Computed values

Calculations on a N substitutional on Se (N_Se) in cubic ordered Mg0.125Zn0.875Se in F-43m (ordered alloy, 16e, local environment 3Zn+1Mg, average bond 2.47 Å) with DD-RSH-CAM (remark: a charge may not be stable; a lower state may be missing; this method missed its lab check) yield a transition level ε(+/2+) measured from the VBM of 0.10 eV and a transition level ε(+/2+) measured down from the CBM of 3.10 eV.

With LAK on r2SCAN geometries, we obtain for a Ga atom (bonded to 4 O at 1.83 to 1.89 Å) (the higher in coupling of 2 such) in a-InGaZnO (In:Ga:Zn = 3:2:1) (non-defective cell, melt-quench realization 7) (remark: such values missed their lab check; a learned potential made the glass) a C_Q(⁷¹Ga) of 16.1 MHz.